Computed values

| crystal | space group | case | method | result |
|---|---|---|---|---|
| BaB6 | Pm-3m | La substituting for Ba, 1 in 8 | HSE06 | calculated HOMO-LUMO gap 0.000 eV |
| Ti3Ta2Ru4Co | P4mm | (110) surface, 8.6 Å film | HSE06 | work function 4.62 eV |
| Ba7Al13 intermetallic | P-3m1, No. 164 | K_Ba (site 2 of 4), 1 in 14 | PBEsol | mean density of states in a window of roughly ±0.4 eV centred on EF 0.475 states/eV per atom |
| CaFNSr | R3m, No. 160 | - | PBEsol | bulk modulus B 65 GPa |